Crystal  Space group  System  Functional  Remark  Result
VRh2Ga  I4/mmm  (100) surface, 7.8 Å film  LDA  -  density of states N(E) averaged over approximately E$_{F}$ ± 0.2 eV 1.091 states/eV per atom; spin polarization around the Fermi energy 27.69 %; highest spin moment of any atom 1.389 μ_B
Mg$_{3}$Pt$_{7}$  C2/m  (100) surface, 6.9 Å thick layer  r2SCAN  -  density of states N(E) averaged over approximately E$_{F}$ ± 0.2 eV 0.727 states/eV per atom
Ta2Mn  I4/mmm  -  HSE06  -  density of states N(E) averaged over approximately E$_{F}$ ± 0.2 eV 0.275 states/eV per atom; ⟨v$_{F}$⟩ 7.789 10⁵ m/s
Zr$_{6}$C$_{3}$N$_{2}$  C2/m  (110) surface, 4.7 Å thick layer  r²SCAN+D3(BJ)  -  density of states N(E) averaged over approximately E$_{F}$ ± 0.2 eV 0.588 states/eV per atom
Ti$_{2}$TaSi$_{2}$  P4/mbm  (100) surface, 10.0 Å thick layer  AM05  -  density of states N(E) averaged over approximately E$_{F}$ ± 0.2 eV 0.858 states/eV per atom
Ba$_{4}$SrZn$_{5}$  P4/mmm  (101) surface, 11.6 Å thick layer  r²SCAN+SOC  doubtful  density of states N(E) averaged over approximately E$_{F}$ ± 0.2 eV 0.834 states/eV per atom
CaLa$_{2}$Ir  -  film, in (11-20) orientation,, thickness: approx. 8 Å, indexing: ordered cell, substitution: Ba for outermost Ca  r2SCAN  -  density of states N(E) averaged over approximately E$_{F}$ ± 0.2 eV 1.289 states/eV per atom
Zr$_{2}$AuAg  I4/mmm  (100) surface, 10.6 Å thick layer  r²SCAN+SOC  -  density of states N(E) averaged over approximately E$_{F}$ ± 0.2 eV 1.185 states/eV per atom
HfPdCu  -  (110) film, about 7 Å thick, with Mn for the outermost Cu  HSE06  -  density of states N(E) averaged over approximately E$_{F}$ ± 0.2 eV 0.493 states/eV per atom; spin polarization around the Fermi energy -16.39 %; highest spin moment of any atom 4.239 μ_B
TaNb$_{2}$  Cmmm  (010) surface, 13.9 Å thick layer  r2SCAN  -  density of states N(E) averaged over approximately E$_{F}$ ± 0.2 eV 1.335 states/eV per atom
YbHg2  P6/mmm  (10-11) surface, 10.6 Å film  GAM  doubtful  density of states N(E) averaged over approximately E$_{F}$ ± 0.2 eV 0.735 states/eV per atom
TaW$_{3}$  Immm  (010) surface, 4.5 Å thick layer  HISS  -  density of states N(E) averaged over approximately E$_{F}$ ± 0.2 eV 0.768 states/eV per atom
TaNi$_{2}$Al$_{5}$  I4/mmm  (100) surface, 9.8 Å thick layer  HSE06  -  density of states N(E) averaged over approximately E$_{F}$ ± 0.2 eV 0.246 states/eV per atom
SrRu$_{2}$Ge$_{2}$  I4/mmm  -  PBEsol  -  density of states N(E) averaged over approximately E$_{F}$ ± 0.2 eV 0.470 states/eV per atom
Hf$_{2}$Co$_{2}$Au  P4/mbm  (100) surface, 3.5 Å thick layer  HSE03  -  density of states N(E) averaged over approximately E$_{F}$ ± 0.2 eV 0.421 states/eV per atom; highest spin moment of any atom 1.622 μ_B
YHg$_{3}$  P6$_{3}$/mmc  -  r²SCAN+SOC  -  density of states N(E) averaged over approximately E$_{F}$ ± 0.2 eV 0.482 states/eV per atom
CaIr2B2  -  (010) film, about 9 Å thick, with Sr for the outermost Ca  HSE12s  -  density of states N(E) averaged over approximately E$_{F}$ ± 0.2 eV 0.329 states/eV per atom
CaRhSi  P4/nmm  -  HSE06  -  density of states N(E) averaged over approximately E$_{F}$ ± 0.2 eV 0.362 states/eV per atom
Ta$_{3}$C$_{2}$  R-3c  (0001) surface, 9.9 Å thick layer  TM  -  density of states N(E) averaged over approximately E$_{F}$ ± 0.2 eV 0.639 states/eV per atom
TiNb$_{3}$CN$_{3}$  R3m  (11-20) surface, 7.7 Å thick layer  PBEsol  -  density of states N(E) averaged over approximately E$_{F}$ ± 0.2 eV 0.414 states/eV per atom
La$_{5}$AgZn$_{4}$  P4/mmm  (110) surface, 10.5 Å thick layer  HSE12s  doubtful: the cells may differ in a second way, such as a distortion that only some of them made, so their differences needn't come from the stated change  density of states N(E) averaged over approximately E$_{F}$ ± 0.2 eV 0.778 states/eV per atom
Pd$_{6}$Ge$_{2}$Sb  P-62m  -  PBEsol  -  density of states N(E) averaged over approximately E$_{F}$ ± 0.2 eV 0.166 states/eV per atom; G$_{VRH}$ 46.48 GPa; isotropic Young's modulus in the Voigt–Reuss–Hill (VRH) scheme 127.5 GPa; C$_{11}$ 247.4 GPa; C$_{12}$ 154.1 GPa; C$_{13}$ 146.5 GPa
HfTa$_{2}$MoC$_{4}$  C2/m  (010) surface, 7.9 Å thick layer  r2SCAN  -  density of states N(E) averaged over approximately E$_{F}$ ± 0.2 eV 0.456 states/eV per atom
ThOsSi3  I4mm  (100) surface, 6.3 Å film  r2SCAN  -  density of states N(E) averaged over approximately E$_{F}$ ± 0.2 eV 0.333 states/eV per atom
HfVGa  P4/nmm  (100) surface, 9.2 Å thick layer  LDA  -  density of states N(E) averaged over approximately E$_{F}$ ± 0.2 eV 1.111 states/eV per atom
Hf4RhPd  Cmmm  (100) surface, 9.2 Å film  LDA  -  density of states N(E) averaged over approximately E$_{F}$ ± 0.2 eV 0.804 states/eV per atom
Ir$_{3}$Ge  I4/mcm  (101) surface, 4.4 Å thick layer  r²SCAN+SOC  -  density of states N(E) averaged over approximately E$_{F}$ ± 0.2 eV 0.942 states/eV per atom
LaPt  Fm-3m  (110) surface, 12.6 Å thick layer  sX-LDA  -  density of states N(E) averaged over approximately E$_{F}$ ± 0.2 eV 0.531 states/eV per atom
MoRh$_{3}$Al$_{2}$  P4/mmm  (110) surface, 6.1 Å thick layer  HSE06  -  density of states N(E) averaged over approximately E$_{F}$ ± 0.2 eV 0.437 states/eV per atom
Zr8Sn  I4/mmm  (110) surface, 13.6 Å film  HSE06  -  density of states N(E) averaged over approximately E$_{F}$ ± 0.2 eV 1.272 states/eV per atom
Ta4Mo3  C2/m  (100) surface, 10.1 Å film  HSE06  -  density of states N(E) averaged over approximately E$_{F}$ ± 0.2 eV 0.504 states/eV per atom
CaCd$_{2}$  P6$_{3}$/mmc  (10-10) surface, 5.1 Å thick layer  HSE06  doubtful  density of states N(E) averaged over approximately E$_{F}$ ± 0.2 eV 0.595 states/eV per atom